Simulation summary

| formula | space group | system | functional | remark | result |
|---|---|---|---|---|---|
| hydroxylated (101) face of α-cristobalite SiO$_{2}$ with 4.9 OH nm⁻² present as single silanols | - | band of the O-H stretch of weakly hydrogen-bonded OH bonded to Si (the higher in wavenumber of 2 such; 2 modes per cell) at the reacting site before the step O-SiMe3* + HfCl4 → O-HfCl3* + SiMe3Cl (earlier: SiMe3(NMe2) binds at O-H and loses NMe2 as HNMe2), slab model with a cell area of 1.6 nm² | r2SCAN+rVV10 | such values missed their lab check in r2SCAN+rVV10 | mean harmonic wavenumber weighted by IR intensity 3751 cm^-1; harmonic frequency with H replaced by D 2732 cm^-1 |
| bare (110) facet of GaAs | - | band of the symmetric N-C stretch of CH3 bonded to N (one mode per cell) at the reacting site after the step SiMe3(NMe2) → SiMe3* + NMe2*, slab model with a cell area of 1.4 nm² | r2SCAN+rVV10 | the product may have lower forms | band position (harmonic approximation) 977 cm^-1; harmonic frequency with H replaced by D 836 cm^-1 |
| β-Si3N4(0001) with 6.0 NH2 and 6.0 NH per nm² | - | band of the Mo-N stretch of N bonded to Mo and Si (mixed with the twist of NH2 bonded to two Si; Si-N stretch of N bonded to Mo and Si; one mode per cell) at the reacting site after the step N-MoF5* + N2H4 → N-MoF4(NHNH2)* + HF (earlier: MoF6 binds at N-H and loses F as HF; one surface proton had also moved), 1.5 nm² cell | r2SCAN+rVV10 | such values missed their lab check in r2SCAN+rVV10; the product may have lower forms | band position (harmonic approximation) 1094 cm^-1 |
| bare Ru(0001) | - | gain peak (mostly the umbrella of CH3 bonded to Si; the lower in wavenumber of 2 such) in the infrared difference spectrum (after less before, reacting groups only, field normal to the surface, 20 cm-1 line width) of the step SiMe3* → SiMe2* + Me* (earlier: SiMe3(NMe2) dissociates at its bond to NMe2), 1.0 nm² cell | r2SCAN+rVV10 | such values missed their lab check in r2SCAN+rVV10; the product may have lower forms | band position (harmonic approximation) 1230 cm^-1 |
| Ir(111) + 1/4 ML O (fcc hollows, 2×2) | - | band of the C-C stretch of CH bonded to two C and Ru (the lower in wavenumber of 2 such; one mode per cell) at the reacting site after the step RuCp2 → Ru(C5H5)* + C5H5*, slab model with a cell area of 1.0 nm² | rev-vdW-DF2 | such values missed their lab check in r2SCAN+rVV10; the product may have lower forms | band position (harmonic approximation) 1102 cm^-1 |
| AlN(10-10), with one OH on each top Al and one H on each top N | - | band of the Al-O stretch of OH bonded to Al (2 modes per cell) at the reacting site after the step O-H* + HfCl4 → O-HfCl3* + HCl, 0.9 nm² cell | r2SCAN+rVV10 | the product may have lower forms | mean harmonic wavenumber weighted by IR intensity 824 cm^-1; harmonic frequency with H replaced by D 807 cm^-1 |
| hydroxylated monoclinic HfO2(-111), with 2.3 terminal OH and 2.3 bridging OH per nm² | - | band of the O-H stretch of OH bonded to Hf (one mode per cell) at the reacting site before the step O-H* + MoOCl4 → O-MoOCl3* + HCl, 1.3 nm² cell | rev-vdW-DF2 | such values missed their lab check in r2SCAN+rVV10; other bonds also changed, which the equation doesn't show | band position (harmonic approximation) 3684 cm^-1 |
| 4H-SiC | P63mc | S on Si's site, 4H polytype, charge 0, Cs symmetry, local vibrational mode: the 3rd highest of 4 found about its light atoms, mostly of atoms other than the defect's S, in a phonon gap | PBEsol at r2SCAN's lattice | its lab check passed, but had no case like this | harmonic wavenumber ν̃ 693 cm^-1 |
| B1 MgO | - | defect pair of a H interstitial defect and Ga on the Mg site, charge -2, C3v symmetry, local vibrational mode: the 2nd highest of 2, 2-fold degenerate | HSE06 at r2SCAN's lattice | - | harmonic mode frequency ω (78-site supercell, Brillouin zone sampled at one point) 1619 cm^-1 |
| amorphous InGaZnO4 with 6.9 OH per nm² | - | band of the Ga-O stretch of O bonded to Ga and Si (mixed with the Si-O stretch of O bonded to Ga and Si; symmetric Si-C stretch of CH3 bonded to Si; one mode per cell) at the reacting site after the step O-H* + SiMe3(NMe2) → O-SiMe3* + HNMe2, 1.2 nm² cell | GGA-PBEsol | such values missed their lab check in r2SCAN+rVV10; one small patch, and a learned potential made the glass; the product may have lower forms | band position (harmonic approximation) 478 cm^-1 |
| ZB InP | - | defect pair of Si on the In site and O on the P site, charge 0, Cs symmetry, local vibrational mode: the 2nd highest of 8, an asymmetric P-Si-P stretch | RPBE at r2SCAN's lattice | - | harmonic mode frequency ω (64-site supercell, Brillouin zone sampled at one point) 442 cm^-1 |
| Si(100)-(2×1), with one NH2 and one H on each dimer, and every NH2 on the same side of the row | - | band of the Si-N stretch of NH2 bonded to Hf and Si (one mode per cell) at the reacting site after the step N-H* + Hf(NEtMe)4 → N-Hf(NEtMe)3* + HNEtMe, 1.2 nm² cell | GGA-PBEsol | the product may have lower forms | band position (harmonic approximation) 693 cm^-1 |